Within PET-OMat-S (machine-learned potential), Ni3Sc2Y (space group P4/mmm) is found to have an elastic modulus C44 of 34.38 GPa, a Poisson's ratio (Hill) of 0.333, a longitudinal wave speed c_L in a polycrystal of 4.999 km/s, a polycrystalline shear wave velocity of 2.503 km/s and a Debye temperature (elastic) of 325.4 K.

Within DFT-PBEsol, YLa2O3 (space group P-3m1) (-1.2% biaxial strain in the (0001) plane) is found to have a V/N of 15.3 Å^3/atom.

Within DFT-PBEsol, ZrTa2C (space group Cmmm) (+1% biaxial strain in the (001) plane) is found to have a lowest zone-center optical phonon frequency (negative if imaginary) of 111.7 cm⁻¹.

NaAuC2 (space group C2/m) was studied in AFQMC, where its E_coh equals 4.719 eV per atom.

Within B3PW91, Cs2SiF6 (space group Fm-3m) is found to have a theoretical E_g (direct) of 9.610 eV.

Within DFT (LDA), NiLaCa2Sr (space group P4/mmm) is found to have an E_f of -0.08 eV per atom.

Within DFT-r2SCAN, AlBN2 (space group Pmc21) (at 6 GPa) is found to have a longest Al–neighbour distance in the first coordination sphere of 1.870 Å and a volumetric strain of -2.085 %.

CuRhAg2 (space group P4mm) (on the lattice of Ir2RhCu) was studied in DFT-PBEsol, where its phonon contribution to the basal-plane electrical resistivity at 300 K equals 10.40 uOhm cm, its c-axis electron-phonon resistivity at 300 K equals 14.84 uOhm cm, its electron-phonon interaction constant lambda equals 0.228 and its electron mean free path (EMFP) at 300 K equals 9.142 nm.

Within MACE-MPA-0 (machine-learned potential), Cu2CdBaO4 (space group Cmmm) is found to have a Debye temperature (elastic) of 317.9 K.

Within MACE-MPA-0 (machine-learned potential), CaB2TiO6 (space group R-3c) is found to have a Voigt–Reuss–Hill shear modulus of 49.68 GPa, a Young's modulus E in the Hill approximation of 130.5 GPa, an elastic modulus C11 of 251.6 GPa, an elastic modulus C12 of 79.28 GPa, an elastic modulus C13 of 65.19 GPa and an elastic modulus C33 of 157.1 GPa.

Within DFT-PBEsol, Ga3InSb2As2 (space group R3m) (remark: without LO-TO splitting) is found to have a top zone-centre optical mode of 251 cm⁻¹.

Within DFT-PBEsol, W2GaC (space group R3m) is found to have an E_f of 0.02 eV per atom.

Within DD-r2SCANH, CdHgZn2S4 (space group R3m) (-4.5% uniaxial strain along [11-20], other dimensions held) is found to have a theoretical band gap of 1.95 eV.

Cu3V (space group Pm-3m) was studied in DFT-PBEsol, where its lowest zone-center optical phonon frequency (negative if imaginary) equals 168.2 cm⁻¹.

CaSn2 (space group Fd-3m) was studied in PET-MAD-S 1.6 (machine-learned potential), where its V/N equals 28.7 Å^3/atom.

Within SevenNet-l3i5+D3(BJ) (machine-learned potential), BiTaK2O6 (space group Fm-3m) is found to have a lowest zone-center optical phonon frequency (negative if imaginary) of 47.99 cm⁻¹.

Within DFT-PBEsol, Ba2H2O2ClBr (space group P3m1) is found to have a V/N of 22.0 Å^3/atom.

Within SevenNet-l3i5 (machine-learned potential), OsRbF6 (space group R-3m) is found to have an elastic modulus C44 of 5.61 GPa, a Poisson's ratio (Hill) of 0.329, a longitudinal wave speed c_L in a polycrystal of 2.557 km/s, a polycrystalline shear wave velocity of 1.290 km/s and a Debye temperature (elastic) of 165.9 K.

Ir2BaAs2 (space group I4/mmm) was studied in DFT-HSE06 (remark: doubtful: it includes the strain energy of another functional's geometry), where its E_f equals -0.79 eV per atom.

Within DFT-HSE06, InPbN (space group P4/nmm) is found to have a theoretical band gap of 0.00 eV.

ordered YSb0.75As0.25 (space group Pm-3m) was studied in DFT-HSE06, where its theoretical band gap equals 0.00 eV.

InCu2 (space group Cmcm) was studied in PBEsol+D3 (remark: doubtful: it includes the strain energy of another functional's geometry), where its ΔE (vs. Fd-3m phase) equals 36.30 meV per atom.

Within DFT-PBEsol, IrCsRb2O6 (space group Fm-3m) (remark: doubtful: two programs disagree under PBEsol) is found to have a median ħω of optical transitions of 1.873 eV.

GaAgCl3Br (space group P1) (+1% uniaxial strain along [100]) was studied in DFT-PBEsol, where its V/N equals 29.7 Å^3/atom.